Calculated properties

vacant N site near the boundary between Al2O3 and Al0.25Ga0.75N(0001) (1.5 Å into the Al0.25Ga0.75N from interface 1, the Ga face, (0001), of Al0.25Ga0.75N against Al2O3, at a site bonded to 1 Al + 3 Ga) was studied in r2SCAN meta-GGA (remark: one site in one model; the defect moves or rebonds away from this site; a lower state of another sort isn't counted; not converged with the cell's size; the same calculation in HSE06 missed its lab check), where its disproportionation energy U_eff for 2 D^q → D^(q+1) + D^(q−1), q = +2 equals 0.03 eV.
Within HSE06 hybrid DFT, the Si_P defect in ZB InP (charge 0, spin 1/2, about Cs symmetry, nucleus: In with 3 P at 2.55 to 2.59 Å and 1 Si at 2.56 Å, 2.56 Å from the atom with the most spin, mean of 2 alike) (remark: sensitive to the k-mesh; the isotropic part lacks core polarization) is found to have a Fermi contact hyperfine parameter a of ¹¹⁵In of -56.5 MHz and an axial component of the ¹¹⁵In hyperfine tensor, (A∥ − a_iso)/2 of 10.5 MHz.
SnSSe (Se/Sn/S, bottom to top) atop monolayer ZrS2, AbC BaC stacking (sites lettered from the bottom, anions in capitals, strained to a common lattice) was studied in rev-vdW-DF2 (remark: not checked against measurements), where its electrostatic potential jump from the vacuum below to the vacuum above equals -306.7 mV, its interlayer shear mode of rigid layers equals 12.8 cm^-1 and its rigid-layer compressional mode frequency equals 34.0 cm^-1.
the product complex of the gas-phase silylation Rh(MeCp)(chd) + SiH4 → Rh(SiH3)(chd) + MeCpH (singlet; MeCpH: 1-methylcyclopentadiene, chd: 1,3-cyclohexadiene) was studied in ωB97X-D3(BJ), where its H-C bond distance (bond that forms during the reaction) equals 1.10 angstrom and its H-C Mayer bond order (bond formed by the reaction) equals 0.94.
Interstitial Ir in α-Al2O3 (R-3c) (charge -2, spin 1/2, about C1 symmetry, nucleus: Al with 4 O at 1.78 to 1.92 Å and 1 Ir at 2.21 Å, 2.21 Å from the atom with the most spin) was studied in HSE06 hybrid DFT (remark: a lower, rearranged state exists), where its quadrupole coupling constant CQ(²⁷Al) equals -18.8 MHz, its asymmetry of the EFG tensor equals 0.21, its Voronoi atomic spin population ρ equals -0.004 electrons, its s-orbital spin population in the atom's PAW sphere equals -0.002 electrons, its integrated p spin density inside the atomic PAW sphere equals -0.002 electrons and its Nd↑ − Nd↓ in the atom's PAW sphere equals -0.001 electrons.
Within HSE06 hybrid DFT, interstitial Mn in cubic Y2O3 (Ia-3) (in the lowest form on its migration path) (remark: depends on the cell's size; a rival form or path lies close; not checked against measurements) is found to have a relaxation volume in charge state +3 with the Fermi level at the valence band maximum of 13.9 Å^3 and a relaxation volume at charge +3, Fermi level at the bottom of the conduction band of 27.8 Å^3.
N on O's site with added H near the interface of amorphous HfO2 on amorphous In2O3 (5.5 Å into the amorphous In2O3 from interface 1) was studied in HISS (remark: one site in one model; one charge is only metastable; the glass itself may hold the carrier; the passivant doesn't stay bonded at the defect; a nearby site is lower; a lower state of another sort isn't counted; includes a wider rearrangement of the stack; an unsure charge correction; the same calculation in HSE06 missed its lab check), where its E(+5/+4) − EV, with EV of amorphous In2O3 equals 3.63 eV.
Within DFT (PBEsol), the band of the rock of CH3 bonded to C (the lower in wavenumber of 2 such; 4 modes per cell) at the reacting site after the step O-H* + Ru(EtCp)(dmpd) → O-Ru(dmpd)* + EtCpH (dmpd = 2,4-dimethylpentadienyl) on α-cristobalite SiO2(101) slab bearing 4.9 single silanols (≡Si-OH) per square nanometer of surface (1.6 nm² cell) (remark: not checked against measurements; the product may have lower forms) is found to have a per-cell infrared absorption intensity for light polarized normal to the surface of 25 km/mol.
Within RPBE//rev-vdW-DF2, adsorbed CuI splitting into Cu* and I* on the Al-terminated θ-CuAl2 (001) facet precovered with 21.9 Cu per nm² (1.46 nm² cell) (remark: the layer has a lower arrangement that the search missed; the barrier may be far too high, as the path may not begin at the reactant's lowest pose; the surface itself rearranges; counts from the reactant's rearranged layer; the top may be too high, as its layer is in a higher form than the reactant's; the layer is metastable; the top lies below the separated reactants or products) is found to have a transition-state energy referenced to the vapour-phase reactant of -1.62 eV and a transition-state destabilisation relative to the clean surface, both energies referenced to the gas (positive = less stable) of 0.51 eV.
Within HSE06 on r²SCAN geometries, a Zn atom (neighbours O at 1.93, 1.93 and 2.08 Å; nearest metal Zn at 2.47 Å; 2.16 Å from the defect) with the most spin in its sphere at an O vacancy holding one H (charge 0; as H on metal; the missing O was bonded to 1 In and 3 Zn; nearest metals Zn at 1.7 Å, Zn at 2.0 Å, Zn at 2.2 Å, In at 2.7 Å and Zn at 3.2 Å) in non-crystalline In-Zn oxide of metal composition In:Zn = 1:5 (remark: not checked against measurements; a learned potential made the glass; the isotropic part lacks core polarization) is found to have a ⁶⁷Zn isotropic hf coupling of 334 MHz, a ⁶⁷Zn hyperfine principal value (smallest in magnitude) of 320 MHz, a principal ⁶⁷Zn HFCC (middle in magnitude) of 321 MHz and a ⁶⁷Zn HFC tensor principal value of greatest magnitude of 360 MHz.
The recoil ejection of Cl from the surface of hydroxylated monoclinic HfO2(001), with 7.6 bridging OH per nm², then modified (added HCl: 5.7 per nm²) (kick along the outward normal to the Cl atom, which has no covalent bonds to the surface and is outermost, 1.06 nm² cell at 0 K, one trajectory after a recoil of 5.597 eV) was studied in r²SCAN molecular dynamics, where its maximum restoring force on the Cl atom equals 1.56 eV/Å, its vertical rise Δz of Cl at maximum force equals 0.94 angstrom, its polar angle of the outgoing velocity as the Cl comes free equals 5 °, its E∥ of Cl as it clears the surface equals 0.02 eV, its slab kinetic energy as the Cl atom clears the surface equals 0.14 eV and its max atomic displacement (slab atoms, at the time of Cl escape) equals 0.74 angstrom.
C on Si's site next to N on Si's site in diamond cubic Si (Fd-3m) (net spin 1 μB at charge 0 and 0 μB at charge -1) was studied in r2SCAN meta-GGA (remark: this method missed its lab check), where its transition level ε(−1/0) measured from the VBM equals 0.36 eV and its transition level ε(−1/0) measured down from the CBM equals 0.41 eV.
Within r2SCAN meta-GGA, the Bi_N defect in TiN (#225) (rich limits set by the pure elements or spontaneous vacancies, ignoring other compounds) (remark: not checked against measurements) is found to have a solution energy of Bi under Ti-rich conditions, relative to bulk Bi of 10.30 eV and a solution energy of Bi under N-rich conditions, relative to bulk Bi of 12.52 eV.
Within r²SCAN on r²SCAN+rVV10 geometries, a surface Ge atom (bonded to 3 Ge, and to Mg of the adsorbate; 0.1 Å above the adsorbate-free surface's top heavy atom) beside the adsorbed product of the step Ge-H* + MgCp2 → Ge-Mg(C5H5)* + CpH on Ge(100)-(2×1) with the dangling bond of every dimer atom saturated by one H (coverage 0.78 per nm²) (remark: the product may have lower forms) is found to have an atoms-in-molecules (AIM) charge on Ge in the ground state of -0.53 e and a Bader atomic charge q(Ge) in the core-hole final state, hole charge counted of -0.74 e.
Ru solute at the fcc Ir Σ3 (112)[1-10] STGB (substituting for Ir, 2.76 solute atoms per nm²) was studied in LAK + Landauer transport (remark: the same calculation in r2SCAN missed its lab check on pure metals' clean boundaries; the solute hardly binds there; the solute's site lies off the boundary plane; may not be converged), where its solute-induced increase in specific grain boundary resistance equals 0.025 fΩ m², its AR equals 0.628 fΩ m², its average reflection probability R equals 55.3 % and its conductance per area from the Landauer formula equals 0.8804 ×10¹⁵ S/m².
The Co_Hf defect in ordered Hf0.5Zr0.5O2 (#7) (polar orthorhombic phase, Hf and Zr in alternate (001) planes, charge 0, spin 5/2, about C1 symmetry, nucleus: O with 1 Co at 2.05 Å, 2 Zr at 2.13 to 2.25 Å and 1 Hf at 2.26 Å, 2.05 Å from the atom with the most spin) was studied in HSE06 hybrid DFT (remark: a lower, rearranged state exists), where its integrated p spin density inside the atomic PAW sphere equals 0.117 electrons.
Within r²SCAN on HSE06 geometries, the Ni_Zr defect in baddeleyite (ZrO2) (charge 0, spin 1, about C1 symmetry, nucleus: O with 1 Ni at 1.87 Å and 2 Zr at 2.06 to 2.14 Å, 1.87 Å from the atom with the most spin) (remark: a lower, rearranged state exists) is found to have a ¹⁷O CQ of -5.54 MHz and a Voronoi atomic spin population ρ of -0.020 electrons.
the Si(SiH3)F2-H + H2O2 + HF reaction in water oxidizing the Si-H bond (silicon cluster model) (3 further explicit waters, etchant at 1 mol/L, its parts already together, multistep oxidation) was studied in ωB97M-V/SMD//B3LYP-D4 (remark: this method missed its lab check; the change with temperature is unreliable), where its Gibbs free energy barrier at 80 °C (largest rise from the reactants or any preceding minimum) equals 94.6 kJ mol⁻¹ and its base-10 logarithm of the per-bond Eyring rate in s⁻¹ at 80 °C and a pre-associated etchant concentration of 1 mol L⁻¹ equals -1.1.
Within HSE06-D3(BJ)//r²SCAN+rVV10, a neutral Y atom on Al's site in clean AlN(0001)-(2×2) surface with Al adatoms (1.00 nm² cell) (remark: includes a rearrangement of the surface; its k-points omit Γ, so the gap may be too wide) is found to have a theoretical gap of the thin slab with its surface states (with Y in the top atomic layer (a threefold site)) of 1.97 eV, a highest occupied level of the slab (with Y in the top atomic layer (a threefold site), relative to vacuum) of -4.54 eV, a lowest unoccupied level of the slab (with Y in the top atomic layer (a threefold site), relative to vacuum) of -2.57 eV, a theoretical gap of the thin slab with its surface states (with Y in the third atomic layer) of 1.72 eV, a highest occupied level of the slab (with Y in the third atomic layer, relative to vacuum) of -4.52 eV and a lowest unoccupied level of the slab (with Y in the third atomic layer, relative to vacuum) of -2.79 eV.
An O atom (of a hydroxyl; neighbours Ga at 1.90 Å (which has 4 O), In at 2.27 Å (6 O), In at 2.35 Å (6 O); H at 0.972 Å; 0.97 Å from the defect) at interstitial H (charge +1; as a hydroxyl; nearest metals Ga at 2.3 Å, In at 2.6 Å, Ga at 2.7 Å, In at 2.9 Å and In at 2.9 Å) in non-crystalline In-Ga oxide of metal composition In:Ga = 1:5 was studied in r²SCAN ΔSCF (remark: a learned potential made the glass; without the cell's charged background, about 0.2 eV higher per unit of positive charge), where its XPS chemical shift ΔEb of the O 1s level relative to its mean in the defect-free film equals 1.88 eV.
Within PBEsol on rescaled r²SCAN geometries, S at a vacancy trap on the N sublattice of AlTiN2 (#141) (S next to 3 Al and 3 Ti and 2 N, including the vacancy's formation, S taken from H2S with release of H2, removed N referred to the pure element) (remark: not checked against measurements) is found to have a solution energy E_sol excluding zero-point energy of 3.90 eV and an impurity solution energy after r2SCAN zero-point correction of 3.85 eV.
the [TeO(HO2)(OH)2]⁻ anion in water (seesaw, singlet, ligand bound by 1 O, protonated at O; ligand, in any protonation state: peroxide) was studied in B3LYP-D4/C-PCM with no outer waters, where its length of the O–H bond to the most positive H atom equals 0.974 angstrom, its vibrational ZPE equals 116.8 kJ mol⁻¹ and its CN of Te equals 4.
MoCl4 adsorbed on tetragonal MoSi2(110) with mixed Mo/Si termination was studied in optB88-vdW//rev-vdW-DF2 (remark: the same calculation in rev-vdW-DF2 missed its lab check on binding energies), where its ΔG_ads (harmonic approximation, 200 °C, 10 Pa) equals -3.51 eV, its ΔG_ads (harmonic approximation, 300 °C, 10 Pa) equals -3.22 eV and its ΔG_ads (harmonic approximation, 400 °C, 10 Pa) equals -2.92 eV.
Within r2SCAN meta-GGA, an O atom (bonded to 2 In and 1 Zn at 1.98 to 2.12 Å) in amorphous In-Ga-Zn oxide (In:Ga:Zn = 2:1:2) (defect-free, quenched sample 7) (remark: such values missed their lab check; a learned potential made the glass) is found to have an oxygen-17 quadrupolar coupling C_Q of 3.44 MHz and an asymmetry ηQ of the quadrupole coupling tensor of 0.36.
Within DLPNO-CCSD(T)/CBS//B3LYP-D4 plus ωB97M-V/SMD solvation, the aqueous cleavage of the Si-Ge bond of Si(GeH3)(OH)2-GeH3 (a cluster model of SiGe) by water (no further explicit waters, etchant at 1 mol/L, direct path with no adduct) (remark: this method missed its lab check; ωB97M-V's barriers for Ge and SiGe are far above those from measured etch rates) is found to have a Gibbs free energy barrier at 25 °C (largest rise from the reactants or any preceding minimum) of 134.0 kJ mol⁻¹ and a log₁₀(k_TST/s⁻¹) per bond (pure H₂O, 25 °C) of -10.7.
Within r2SCAN meta-GGA, a junction of two C11b MoSi2(110) leads separated by 7 atomic planes of N-terminated NaCl-type TaN(111) (listed from the bottom up, matched at 3:7:3 surface cells, strained by up to 3.3%, each crystal's close-packed rows turned from the last one's by 19° then 19°) (remark: an idealized interface; a layer is distorted or partly rebuilt) is found to have a net Bader charge per unit area on the bottom MoSi2 layer of -2.1 e/nm², a net Bader charge per unit area of the TaN of 4.2 e/nm² and an upper-MoSi2 net Bader charge per unit area of -2.0 e/nm².
a monolayer of Al2S2Se adopting the α-In2Se3 structure, layer sequence S–Al–Se–Al–S from top to bottom (in a form that is polar, but stacked as AbBaC, on the polar form's lattice) was studied in DFT-LDA (remark: not checked against measurements), where its energy relative to the polar form equals -9.33 meV per 5-atom cell.
Within HSE06 hybrid DFT, an O vacancy with added F near the interface of amorphous Al2O3 on amorphous SiO2 (2.1 Å into the amorphous Al2O3 from interface 1) (remark: one site in one model; not checked against measurements) is found to have an Eb(F) at constant q = +1 (vs. free F atom, Eb > 0 means bound) of 7.10 eV and an Eb(F) at constant q = 0 (vs. free F atom, Eb > 0 means bound) of 5.43 eV.
Within r2SCAN meta-GGA, interstitial Y in amorphous Ta50Si20N30 (relaxed from the largest voids, mean over sites) (remark: not checked against measurements; a learned potential made the glass; an estimate, as the glass settled further at some sites) is found to have a solution energy with bulk yttrium as the reference state of -0.49 eV.
antipolar orthorhombic (Pbca) Hf0.5Zr0.5O2 with Ga on 12.5% of the cation sites and compensating vacancies on 3.12% of the O sites (clamped to the polar phase's (111) plane at 0% biaxial strain, in its own lowest orientation, one quasi-random Hf14Zr14Ga4O62 cell) was studied in r2SCAN meta-GGA (remark: not checked against measurements), where its theoretical Eg (counting any defect levels) equals 4.4 eV.
Within DFT (PBEsol), titanium atoms randomly occupying silicon lattice sites in TiSi (#62) (6.2 per 100 lattice sites, or 12% of the Si sites, begun with parallel moments) (remark: relaxed without spin) is found to have a density of states at the Fermi level of 0.63 states/(eV atom).
CO2 adsorbed on fluorinated bixbyite In2O3(111) with 3.4 bridging F per nm² (coverage 0.56 per nm², intact) was studied in HSE06-D3//r²SCAN+rVV10 (remark: not checked against measurements; a bond of the surface opens), where its adsorption energy, negative when adsorption is favourable equals -0.51 eV.